As2FeAlO6 (R3m, #160), As_Fe⁰, 40 atoms per supercell
functional: DFT (PBEsol)
net spin magnetic moment per cell: 15 μB
maximum site-projected spin moment: 3.957 μB

Ge5SiN8 (Pm), Bi substituting for Ge (site 2 of 5), 1 in 10
functional: DFT (PBEsol)
remark: doubtful
net spin magnetic moment per cell: 0.500 μB
maximum site-projected spin moment: 0.092 μB

LuScSi2O7 (C2, #5), Al_Si, 1 of 8 replaced
functional: DFT (PBEsol)
net spin magnetic moment per cell: 0.995 μB
maximum site-projected spin moment: 0.305 μB

Al5P4As (R3m, #160), V_P⁰ (site 1 of 4), 30 atoms per supercell
functional: r2SCAN+D3(BJ)
remark: doubtful
net spin magnetic moment per cell: 0.333 μB
maximum site-projected spin moment: 0.035 μB

GaAlP2 (P3m1, #156), Sn_P (next to 3 Al and 1 Ga), 1 of 18 replaced
functional: DFT (LDA)
remark: doubtful
net spin magnetic moment per cell: 0.058 μB
maximum site-projected spin moment: 0.008 μB

MoSe2, Mo-site vanadium in a sheet, with 14.3% vanadium
functional: DFT (r2SCAN)
net spin magnetic moment per cell: 1 μB
maximum site-projected spin moment: 0.632 μB

Ge15Si (P3m1, #156), V_Ge⁰ (site 2 of 15), 48 atoms per supercell
functional: PW91
remark: doubtful
net spin magnetic moment per cell: 0.478 μB
maximum site-projected spin moment: 0.082 μB

MgAl7P8 (P-4m2, #115), distant pair
functional: DFT (PBE)
remark: doubtful: the moment doesn't fit the electron count, so bands are partly filled on this k-mesh
net spin magnetic moment per cell: 0.848 μB
maximum site-projected spin moment: 0.046 μB

Hf2ZrSSe5 (P3m1, #156), Nb_Hf (site 1 of 2), 1 of 14 replaced
functional: r2SCAN0
net spin magnetic moment per cell: 1 μB
maximum site-projected spin moment: 0.626 μB

ScBiO3 (R3c, #161), Pb_Sc, 1 of 6 replaced
functional: DFT (PBEsol)
remark: doubtful: the moment doesn't fit the electron count, so bands are partly filled on this k-mesh
net spin magnetic moment per cell: 0.878 μB
maximum site-projected spin moment: 0.196 μB

ScInAl2O6 (R3), Cd substituting for Al (site 1 of 2), 1 in 8
functional: DFT (r2SCAN)
remark: doubtful
net spin magnetic moment per cell: 1 μB

Sc2Ge2Te5 (P-3m1, #164), V_Te⁰ (next to 3 Sc), 36 atoms per supercell
functional: rev-vdW-DF2
remark: doubtful: the moment doesn't fit the electron count, so bands are partly filled on this k-mesh
net spin magnetic moment per cell: 1.317 μB
maximum site-projected spin moment: 0.183 μB

HfSSe (P-3m1, #164), V_Se⁰, 24 atoms per supercell
functional: DFT (LDA)
remark: doubtful
net spin magnetic moment per cell: 0.338 μB
maximum site-projected spin moment: 0.033 μB

YScF6 (Fm-3m, #225), Zr_Y, 1 of 4 replaced
functional: DFT (PBE)
net spin magnetic moment per cell: 1 μB
maximum site-projected spin moment: 0.475 μB

WO3 (P4/mmm), neutral W vacancy, under +2% of biaxial strain in the (001) plane, 32-atom cell
functional: DFT (PBEsol)
net spin magnetic moment per cell: 5.92 μB
maximum site-projected spin moment: 0.657 μB

scheelite LaNbO4, Ca_La, 1 of 4 replaced
functional: DFT (PBE)
remark: doubtful: it relaxed to a cell whose proportions differ from the given one's by over 8%
net spin magnetic moment per cell: 0.999 μB
maximum site-projected spin moment: 0.078 μB